With HSE06 on r2SCAN geometries, we obtain for an O atom (neighbours In at 2.08 Å (which has 4 O), In at 2.10 Å (6 O), In at 2.12 Å (6 O); 3.67 Å from the defect) at interstitial H (charge -1; as H on metal; nearest metals In at 1.8 Å, Zn at 1.8 Å, In at 3.0 Å, Zn at 3.1 Å and Zn at 3.2 Å) in amorphous In-Ga-Zn oxide (In:Ga:Zn = 2:1:2) (remark: such values missed their lab check; a learned potential made the glass; usually not the lowest form at this charge) a quadrupole coupling C_Q of ¹⁷O of 4.96 MHz and a field-gradient asymmetry η of 0.46.
With LAK ΔSCF on r2SCAN geometries, we obtain for a Zn atom (neighbours O at 1.89, 1.94 and 1.98 Å; H at 1.67 Å; nearest metal Zn at 2.99 Å; 1.67 Å from the defect) at an O vacancy holding one H (charge -1; as H on metal; the missing O was bonded to 3 In and 1 Zn; nearest metals Zn at 1.8 Å, In at 2.2 Å, In at 2.7 Å, In at 2.8 Å and In at 3.4 Å) in amorphous mixed oxide of indium, gallium and zinc in the atomic proportions 2:1:1 (remark: not checked against measurements; a learned potential made the glass; it may ionize in a larger cell; metals trap two of the electrons, and in HSE06 such forms are almost never as stable as charge +1; without the cell's charged background, about 0.2 eV higher per unit of positive charge) a core-level Zn 2p binding-energy shift (relative to its element's mean in the defect-free film) of 0.29 eV.
With HSE06 hybrid DFT, we obtain for wurtzite GaN doped with 50% Y on the cation sites (zero pressure, one Ga24Y24N48 SQS, single-domain state) (remark: not checked against measurements) an elastic constant C11 of 187 GPa, an elastic constant C12 of 116 GPa, an elastic constant C13 of 113 GPa, an elastic constant C33 of 161 GPa and an elastic constant C44 of 69 GPa.
With B2GP-PLYP-D3(BJ)//ωB97X-D3(BJ), we obtain for gaseous RuS (name: ruthenium monosulfide) (remark: not checked against measurements; spin-contaminated) a vertical electron affinity of 1.48 eV, an adiabatic electron affinity of 1.48 eV and an anion vertical detachment energy of 1.48 eV.
Calculations on the reaction AsH2* + H* → AsH* + H2(g) (elimination from an adsorbed fragment; the group's H leaves with the other site's H) at two neighbouring rebonded atoms at a step's foot (Si-AsH2 and Si-H) on otherwise H-covered Si(001)-2×1 with rebonded SB steps (4.73 nm² cell) with rev-vdW-DF2//r2SCAN+rVV10 (remark: not checked against measurements; its electronic state is in doubt; the path's product lies well above the lowest) yield a reaction energy (to the separated products) of 2.00 eV and a desorption energy of the gaseous product of 0.04 eV.
With r2SCAN+rVV10 on rev-vdW-DF2 geometries, we obtain for an ordered monolayer of the carboxylic acid C5H10O2 (R-COOH → RCOO* + H*, R = butyl, H* on a surface anion) on pristine anatase TiO2(101) (1-molecule cell, 2.58 molecules/nm²) (remark: not checked against measurements) a reaction energy per molecule (from the uncoated surface and the gas, negative if favourable) of -1.78 eV.
Calculations on the gas-phase reaction Hf(NiPr2)4 → Hf(NHiPr)(NiPr2)3 + propene with PBE0-D3(BJ) (remark: not checked against measurements) yield a reaction enthalpy at 298 K of 31.7 kJ/mol and a reaction entropy at 298 K and 1 bar of 212 J/(mol K).
Calculations on HCHO(ads) → CH2(ads) + O(ads) on Si-terminated IrSi(011) (axes b < a < c) with harmonic transition-state theory on optB88-vdW//rev-vdW-DF2 (remark: the same calculation in rev-vdW-DF2 missed its lab check on barriers) yield a log10 of the forward rate constant in s⁻¹ (200 °C) of 1.7, a log10 of the forward rate constant in s⁻¹ (300 °C) of 3.8, a log10 of the forward rate constant in s⁻¹ (400 °C) of 5.2, a log10 of the backward rate constant in s⁻¹ (300 °C, per site at unit coverages) of 6.9 and a log10 of the reaction probability per collision from the gas (300 °C) of 0.0.